{"formula": "am-InGaZnO4", "case": "In atom (with a share of the trapped electrons; neighbours O at 2.16, 2.21, 2.32 and 2.33 Å; nearest metal Zn at 2.73 Å; 1.9 Å from the defect) at an O vacancy (charge 0; the missing O was bonded to 2 In, 1 Ga and 1 Zn; nearest metals In at 1.9 Å, Zn at 2.0 Å, Ga at 2.0 Å, In at 2.1 Å and Zn at 3.3 Å)", "xc": "r2SCAN", "remark": "not checked against measurements; a learned potential made the glass; with the core hole its sign may differ", "initial-state contribution to the In 1s binding energy shift from the average over In atoms in the defect-free film [eV]": 0.67, "initial-state ΔBE(In 1s) vs. the same atom without the defect [eV]": -0.14}